With r²SCAN, we obtain for Gd2OSe2 (Pnma) (at 600 K) a size of cubic forces relative to harmonic forces in per cent for classical thermal motion of 23, a percentage contribution of four-phonon processes to the scattering of heat-carrying phonons of 10 and a tunnelling contribution as a percentage of thermal conductivity of 13.
With r2SCAN+rVV10, we obtain for CsMgSb (P4/nmm) (at 300 K) a size of cubic forces relative to harmonic forces in per cent for classical thermal motion of 21, a percentage contribution of four-phonon processes to the scattering of heat-carrying phonons of 10 and a tunnelling contribution as a percentage of thermal conductivity of 2.
With r2SCAN+rVV10, we obtain for Y2GeSe4 (Fd-3m) (at 300 K) a size of cubic forces relative to harmonic forces in per cent for classical thermal motion of 21, a percentage contribution of four-phonon processes to the scattering of heat-carrying phonons of 7 and a tunnelling contribution as a percentage of thermal conductivity of 12.
With r2SCAN+U, we obtain for MgNi2IrO6 (R3) (at 300 K) a size of cubic forces relative to harmonic forces in per cent for classical thermal motion of 15, a percentage contribution of four-phonon processes to the scattering of heat-carrying phonons of 3 and a tunnelling contribution as a percentage of thermal conductivity of 2.
Calculations on Nd3GaO6 (Cmc2_1) (at 300 K) with r²SCAN yield a size of cubic forces relative to harmonic forces in per cent for classical thermal motion of 17, a percentage contribution of four-phonon processes to the scattering of heat-carrying phonons of 5 and a tunnelling contribution as a percentage of thermal conductivity of 8.
Calculations on Ho2Si2O7 (Pnma) (at 600 K) with r²SCAN yield a size of cubic forces relative to harmonic forces in per cent for classical thermal motion of 18, a percentage contribution of four-phonon processes to the scattering of heat-carrying phonons of 8 and a tunnelling contribution as a percentage of thermal conductivity of 18.
With r2SCAN+rVV10, we obtain for Ca3As2P (P-62m) (at 600 K) a size of cubic forces relative to harmonic forces in per cent for classical thermal motion of 29, a percentage contribution of four-phonon processes to the scattering of heat-carrying phonons of 9 and a tunnelling contribution as a percentage of thermal conductivity of 10.
With r²SCAN, we obtain for α-BaAlF5 (at 300 K) a size of cubic forces relative to harmonic forces in per cent for classical thermal motion of 16, a percentage contribution of four-phonon processes to the scattering of heat-carrying phonons of 9 and a tunnelling contribution as a percentage of thermal conductivity of 19.
Calculations on Li2ZrN2 (P-3m1) (at 600 K) with r²SCAN yield a size of cubic forces relative to harmonic forces in per cent for classical thermal motion of 18, a percentage contribution of four-phonon processes to the scattering of heat-carrying phonons of 13 and a tunnelling contribution as a percentage of thermal conductivity of 10.
Calculations on LaBiSe3 (P2_1/m) (at 600 K) with r2SCAN+rVV10 yield a size of cubic forces relative to harmonic forces in per cent for classical thermal motion of 28, a percentage contribution of four-phonon processes to the scattering of heat-carrying phonons of 11 and a tunnelling contribution as a percentage of thermal conductivity of 30.
Calculations on SnTeSe4 (P2/m) (at 600 K) with r2SCAN+rVV10 yield a size of cubic forces relative to harmonic forces in per cent for classical thermal motion of 25, a percentage contribution of four-phonon processes to the scattering of heat-carrying phonons of 12 and a tunnelling contribution as a percentage of thermal conductivity of 11.
With r2SCAN+U, we obtain for Ni2FeNbO6 (R3) (at 300 K) a size of cubic forces relative to harmonic forces in per cent for classical thermal motion of 16, a percentage contribution of four-phonon processes to the scattering of heat-carrying phonons of 4 and a tunnelling contribution as a percentage of thermal conductivity of 4.
With r²SCAN, we obtain for SrAg2V4O12 (P4/nbm) (at 300 K) a size of cubic forces relative to harmonic forces in per cent for classical thermal motion of 15, a percentage contribution of four-phonon processes to the scattering of heat-carrying phonons of 16 and a tunnelling contribution as a percentage of thermal conductivity of 34.
Calculations on La3UO6Cl3 (P63/m) (at 600 K) with r²SCAN yield a size of cubic forces relative to harmonic forces in per cent for classical thermal motion of 19, a percentage contribution of four-phonon processes to the scattering of heat-carrying phonons of 13 and a tunnelling contribution as a percentage of thermal conductivity of 41.
Calculations on Sn3Se2S2 (C2/m) (at 300 K) with r2SCAN+rVV10 yield a size of cubic forces relative to harmonic forces in per cent for classical thermal motion of 20, a percentage contribution of four-phonon processes to the scattering of heat-carrying phonons of 14 and a tunnelling contribution as a percentage of thermal conductivity of 9.
With r2SCAN+U, we obtain for Zn2MnTa2O8 (C2/c) (at 600 K) a size of cubic forces relative to harmonic forces in per cent for classical thermal motion of 22, a percentage contribution of four-phonon processes to the scattering of heat-carrying phonons of 13 and a tunnelling contribution as a percentage of thermal conductivity of 31.
With r²SCAN, we obtain for CaMnGe (P4/nmm) (at 300 K) a size of cubic forces relative to harmonic forces in per cent for classical thermal motion of 18, a percentage contribution of four-phonon processes to the scattering of heat-carrying phonons of 9 and a tunnelling contribution as a percentage of thermal conductivity of 1.
Calculations on Ca3IrO6 (R-3) (at 600 K) with r²SCAN yield a size of cubic forces relative to harmonic forces in per cent for classical thermal motion of 23, a percentage contribution of four-phonon processes to the scattering of heat-carrying phonons of 6 and a tunnelling contribution as a percentage of thermal conductivity of 14.
Calculations on Ba6IrP2Br3 (C2/m) (at 300 K) with r2SCAN+rVV10 yield a size of cubic forces relative to harmonic forces in per cent for classical thermal motion of 20, a percentage contribution of four-phonon processes to the scattering of heat-carrying phonons of 15 and a tunnelling contribution as a percentage of thermal conductivity of 9.
Calculations on Sr3BiO3Cl3 (Pnma) (at 300 K) with r²SCAN yield a size of cubic forces relative to harmonic forces in per cent for classical thermal motion of 18, a percentage contribution of four-phonon processes to the scattering of heat-carrying phonons of 10 and a tunnelling contribution as a percentage of thermal conductivity of 23.
With r²SCAN, we obtain for Cs2Li2TiO4 (P-1) (at 300 K) a size of cubic forces relative to harmonic forces in per cent for classical thermal motion of 19, a percentage contribution of four-phonon processes to the scattering of heat-carrying phonons of 16 and a tunnelling contribution as a percentage of thermal conductivity of 28.
With r²SCAN, we obtain for Nd4Si3S12 (R3c) (at 300 K) a size of cubic forces relative to harmonic forces in per cent for classical thermal motion of 16, a percentage contribution of four-phonon processes to the scattering of heat-carrying phonons of 21 and a tunnelling contribution as a percentage of thermal conductivity of 42.
With r2SCAN+U+rVV10, we obtain for NiCo3O8 (R-3m) (at 600 K) a size of cubic forces relative to harmonic forces in per cent for classical thermal motion of 17, a percentage contribution of four-phonon processes to the scattering of heat-carrying phonons of 7 and a tunnelling contribution as a percentage of thermal conductivity of 2.
With r2SCAN+U+rVV10, we obtain for TlMnCl3 (Pnma) (at 300 K) a size of cubic forces relative to harmonic forces in per cent for classical thermal motion of 24, a percentage contribution of four-phonon processes to the scattering of heat-carrying phonons of 16 and a tunnelling contribution as a percentage of thermal conductivity of 25.
Calculations on MnGa2Te3S (P1) (at 300 K) with r2SCAN+rVV10 yield a size of cubic forces relative to harmonic forces in per cent for classical thermal motion of 20, a percentage contribution of four-phonon processes to the scattering of heat-carrying phonons of 10 and a tunnelling contribution as a percentage of thermal conductivity of 1.
With r2SCAN+U, we obtain for cubic Co3O4 (at 600 K) a size of cubic forces relative to harmonic forces in per cent for classical thermal motion of 19, a percentage contribution of four-phonon processes to the scattering of heat-carrying phonons of 6 and a tunnelling contribution as a percentage of thermal conductivity of 3.
Calculations on Co2Si(P2O7)2 (C2/c) (at 600 K) with r2SCAN+U yield a size of cubic forces relative to harmonic forces in per cent for classical thermal motion of 18, a percentage contribution of four-phonon processes to the scattering of heat-carrying phonons of 24 and a tunnelling contribution as a percentage of thermal conductivity of 50.
With r2SCAN+rVV10, we obtain for CsScGeS3 (P2_1/m) (at 600 K) a size of cubic forces relative to harmonic forces in per cent for classical thermal motion of 28, a percentage contribution of four-phonon processes to the scattering of heat-carrying phonons of 14 and a tunnelling contribution as a percentage of thermal conductivity of 22.
With r2SCAN+U, we obtain for K4CoO4 (P4_2/nmc) (at 300 K) a size of cubic forces relative to harmonic forces in per cent for classical thermal motion of 25, a percentage contribution of four-phonon processes to the scattering of heat-carrying phonons of 13 and a tunnelling contribution as a percentage of thermal conductivity of 25.
Calculations on Hg2Ge2AsP3 (C2) (at 600 K) with r²SCAN yield a size of cubic forces relative to harmonic forces in per cent for classical thermal motion of 26, a percentage contribution of four-phonon processes to the scattering of heat-carrying phonons of 31 and a tunnelling contribution as a percentage of thermal conductivity of 11.
With r²SCAN, we obtain for HfSnO4 (I-4m2) (at 600 K) a size of cubic forces relative to harmonic forces in per cent for classical thermal motion of 19, a percentage contribution of four-phonon processes to the scattering of heat-carrying phonons of 10 and a tunnelling contribution as a percentage of thermal conductivity of 4.
Calculations on As2TeSe2 (C2/m) (at 300 K) with r2SCAN+rVV10 yield a size of cubic forces relative to harmonic forces in per cent for classical thermal motion of 18, a percentage contribution of four-phonon processes to the scattering of heat-carrying phonons of 11 and a tunnelling contribution as a percentage of thermal conductivity of 12.